formula	symmetry	system	method	remark	result
Si(111) terminated with 1 ML F (one per top Si atom) and carrying an extra 10.4 F/nm²	-	lateral cell area of 1.15 nm²	r²SCAN+rVV10	a rebuilt layer, which a real surface needn't reach; this method missed its lab check on level shifts	highest occupied level of the slab's upper half (relative to vacuum) -6.72 eV; lowest unoccupied level of the slab's upper half (relative to vacuum) -5.42 eV
alpha-quartz silica	-	Hf–F complex (Hf$_{Si}$–F$_{O}$), N↑ − N↓ equivalent to 0 μB at q = +1 and 1 μB at q = 0, higher-lying local minimum at q = 0	HISS	it has rearranged away from the named sites; one charge is never the lowest (negative U); this method missed its lab check	transition level above valence band (+1/0) 7.01 eV; transition level below conduction band (+1/0) 1.97 eV
C$_2$H$_5$ adsorbed on Mo(110) with an Br precoverage of 5.3 nm⁻²	-	simulation cell of 1.12 nm² in the surface plane	r²SCAN+rVV10//rev-vdW-DF2	the same calculation in rev-vdW-DF2 missed its lab check on clean surfaces; the layer rearranges into a higher form than its reference, and a lower one may exist	formation energy (against CH4(g) and H2(g)) 1.10 eV; change in adsorption energy from the clean surface (positive if weaker) 0.72 eV
hydroxylated α-Al$_2$O$_3$ substrate, (0001) face, bridging OH site density 15.3 nm⁻²	-	reaction O-H* + (O)2TiCl2* → (O)3TiCl* + HCl (later ligand exchange; following O-H* + TiCl4 → O-TiCl3* + HCl and then O-H* + O-TiCl3* → (O)2TiCl2* + HCl; the grafted Ti is bonded to two O and one OH of the surface), 1.37 nm² slab cell	r²SCAN+rVV10	the saddle covers only part of the step	Bader charge of the reacting Ti atom at the transition state 2.24 e; Bader charge of the reacting Cl atom at the transition state -0.74 e
an extra La atom in hydrogenated amorphous silicon carbonitride (SiCN:H) with 21% H	-	charge +2, Fermi level at mid-gap, mean over cells' lowest sites	PBEsol on r²SCAN geometries	not checked against measurements; the glass is a bond-switching model; the guest binds to a flaw of the glass in some cells; the glass settled further in some cells; charge or spin leaves the guest in some cells	solution energy (against bulk La) -1.92 eV; solution energy (against a free La atom) -6.66 eV
wurtzite cadmium selenide	-	Ir-for-Cd substitution (Ir$_{Cd}$)	HSE	spin-orbit coupling matters here, and is left out; less sure for a partly filled d or f shell; a charge may not be stable	transition level above valence band (+2/+1) 0.18 eV; transition level below conduction band (+2/+1) 1.40 eV
initially bare Al(111), then modified (added Cl: 1.2 per nm²)	-	recoil ejection of Cl from the surface, kick along the outward normal to the Cl atom, which has 1 Cl-Al bond to the surface and is outermost, 0.83 nm² cell at 0 K	r²SCAN molecular dynamics	not checked against measurements	outward kinetic energy left to the Cl once it has escaped (estimated after a recoil of 5.257 eV) 1.04 eV
AlN (aluminum nitride)	-	vacancy–C complex (Vac$_{Al}$–C$_{N}$), N↑ − N↓ equivalent to 0 μB at q = 0 and 1 μB at q = -1, higher-lying local minimum at q = 0	DD-r²SCAN	one charge is never the lowest (negative U); the same atoms are lower as another defect; a lower electronic state was found; the carrier changes its orbital on the way; such barriers missed their lab check, and real ones can be far lower	classical capture barrier from the configuration-coordinate curves (hole capture at charge -1) 0.04 eV; Marcus capture barrier (hole capture at charge -1) 0.02 eV
SiCl$_3$F* dissociation to SiCl$_2$F* + Cl* over Si-terminated HfSi(210) (lattice constants b < c < a)	-	-	optB88-vdW//rev-vdW-DF2	the same calculation in rev-vdW-DF2 missed its lab check; the saddle is mainly another motion than the bond's breaking	activation barrier from the adsorbed reactant 0.20 eV; energy of the transition state relative to the gas-phase reactant -0.49 eV
Si–Ge bond cleavage in SiF$_3$-Ge(GeH$_3$)$_3$ (a cluster model of SiGe) by OH⁻ in aqueous solution	-	1 M etchant, 3 more waters treated explicitly, associative channel	LC-ωPBE-D3(BJ)/SMD//B3LYP-D4	this method missed its lab check	Gibbs energy of the first intermediate relative to the separated reactants (adduct, 25 °C) -63.3 kJ/mol; Gibbs energy of the second transition state relative to the separated reactants (Si-Ge breaks, 25 °C) -16.6 kJ/mol; Gibbs energy of the second intermediate relative to the separated reactants (with the bond broken and a new group on the center, 25 °C) -19.0 kJ/mol; Gibbs energy of the third transition state relative to the separated reactants (Si-O forms, 25 °C) -13.7 kJ/mol; Gibbs energy of the third intermediate relative to the separated reactants (with the bond broken and a new group on the center, 25 °C) -33.2 kJ/mol; Gibbs energy of the fourth transition state relative to the separated reactants (H transfer, 25 °C) -23.2 kJ/mol
Si-terminated bare CoSi$_2$(111) surface (outermost trilayer Si-Co-Si)	-	Al atom (bonded to C and 2 Cl, and to Co of the surface) of intact adsorbed AlMeCl2, coverage 0.91 × 10¹⁴ cm⁻²	r²SCAN+rVV10	at best metastable, as a reacted form is lower	bond length Al-C 1.94 Å; bond length Al-Cl 2.33 Å; bond length Al-Co (to the surface) 2.40 Å; height above the adsorbate-free surface's top heavy atom 1.8 Å
hydroxylated MgO(111), with 13.1 bridging OH per nm²	-	reaction O-H* + Si2Cl6 → O-Si(SiCl3)Cl2* + HCl (first ligand exchange; SiCl3 = trichlorosilyl), 0.91 nm² cell	transition-state theory on rev-vdW-DF2//r²SCAN+rVV10	r2SCAN+rVV10 missed its lab check on barriers	log10 of the rate constant of crossing the barrier in s⁻¹ (from the start of the path, 400 °C) 8.7
Nb_Mo defect 1.1 Å beneath the Si-terminated surface of tetragonal MoSi$_2$(112)	-	-	r²SCAN+rVV10 on rescaled rev-vdW-DF2 geometries	the same calculation in rev-vdW-DF2 missed its lab check on pure metals	substitution energy (Nb taken from solid Nb, Mo returned to solid Mo) 0.02 eV; segregation energy (from the like site 5.0 Å deep, negative if this site is favored) -0.29 eV
Si-terminated ZrSi$_2$(021) slab with Sc substituted at one Si site 0.4 Å below the surface	-	unit-cell axes c < a < b	RPBE on rescaled rev-vdW-DF2 geometries	the same calculation in rev-vdW-DF2 missed its lab check on pure metals; run without spin, though it may be magnetic	substitution energy (Sc taken from solid Sc, Si returned to solid Si) 0.48 eV; segregation energy (from the like site 5.3 Å deep, negative if this site is favored) -1.04 eV
shorted metal-ferroelectric-metal structure of Pca2_1 ZrO$_2$(111) with Ru(0001) as top and bottom electrodes	-	6 cation planes thick, hcp Ru strained to fit the film, abrupt single-domain model, polarization counted from cubic fluorite, with 1/2 O removed and 1/2 N added for each outermost cation at its top interface, at the bottom electrode	r²SCAN+rVV10	this method missed its lab check; includes any change in the interface's bonding	change in the electron barrier on polarization switching (pointing away from the electrode minus toward it) -0.28 eV; effective screening length -0.037 Å
Ru(0001) slab with an ordered (2×2) overlayer of O adatoms in threefold hcp positions (¼ monolayer)	-	O atom (bonded to H and C; donating an H bond to O) of intact adsorbed 2,2,6,6-tetramethyl-3,5-heptanedione (enol), coverage 0.57 × 10¹⁴ cm⁻²	r²SCAN on r²SCAN+rVV10 geometries	-	Bader charge of O (ground state) -1.23 e; Bader charge of O (with the core hole, counting its charge) -0.77 e; adsorbate's gain of Bader electrons with the core hole (which overstates the charge transfer) 0.60
GaN (gallium nitride)	-	P–Mn complex (P$_{N}$–Mn$_{Ga}$), charge +1, spin 3/2, about Cs symmetry, nucleus: Ga with 4 N at 1.92 to 1.98 Å, 2.89 Å from the atom with the most spin, mean of 2 alike	r²SCAN on HSE06 geometries	the sign means little, as η is near 1	quadrupole coupling eQVzz/h of ⁶⁹Ga 15.0 MHz
gas-phase ion-pair formation e⁻ + ScCp2H → ScCpH⁺ + Cp⁻ + e⁻	-	-	r²SCAN-D4//ωB97X-D3(BJ)	not checked against measurements	thermochemical threshold energy at 0 K 8.46 eV
pristine ($\bar{1}$11) facet of m-ZrO$_2$	-	Cl atom (bonded to 2 Zr of the surface) of reacted SiH3Cl (split into SiH3 (on O) and Cl (on Zr)), coverage 0.75 × 10¹⁴ cm⁻²	r²SCAN+rVV10	other products may be lower	shortest bond length Cl-Zr (to the surface) 2.59 Å; longest bond length Cl-Zr (to the surface) 3.00 Å; height above the adsorbate-free surface's top heavy atom 0.9 Å
hexagonal lanthanum oxide	-	vacancy–F complex (Vac$_{O}$–F$_{O}$), charge -2, spin 3/2, on the O site with 6 La at a mean 2.73 Å and the O site with 4 La at a mean 2.39 Å, about Cs symmetry, nucleus: La with 6 O at 2.40 to 3.05 Å, 3.76 Å from the atom with the most spin	PBEsol on HSE06 geometries	the ground state is unsure	net spin on the atom (in its Voronoi cell) 0.359 electrons
MoC	P-6m2	Rh on Mo's site, rich limits set by the pure elements or spontaneous vacancies, ignoring other compounds	PBEsol on r²SCAN geometries	not checked against measurements	solution energy (Mo-rich, Rh from bulk Rh) 1.73 eV; solution energy (C-rich, Rh from bulk Rh) 1.28 eV
Nb$_2$O$_5$ with an amorphous structure	-	one Kr atom	PBE0-D3(BJ) on r²SCAN+rVV10 geometries	not checked against measurements; a learned potential made the glass	solution energy at the lowest site (from the free gas, negative if bound, median over 5 cells) 0.32 eV
Zn(C$_2$H$_5$)(NH$_2$)···NH$_3$ precursor complex on the gas-phase protolysis pathway to Zn(NH$_2$)$_2$ + C$_2$H$_6$	-	multiplicity = 1	PW6B95-D3(BJ)//ωB97X-D3(BJ)	not checked against measurements	enthalpy at 298 K relative to the separated reactants -38.8 kJ/mol
hydroxylated monoclinic HfO2(-111), with 2.3 terminal OH and 2.3 bridging OH per nm²	-	reaction O-AlEt2* + H2O → O-AlEt(OH)* + C2H6 (co-reactant's ligand exchange; following O-H* + AlEt3 → O-AlEt2* + C2H6; the grafted Al is bonded to one O and one OH of the surface), 1.31 nm² cell	r²SCAN+rVV10	this method missed its lab check on barriers; a higher saddle may lie on the way; the barrier may be largely the molecule's release from another site	activation barrier (from the adsorbed state) 1.04 eV; transition-state energy (relative to the separated reactants) -0.40 eV; reverse barrier (from the adsorbed products) 2.23 eV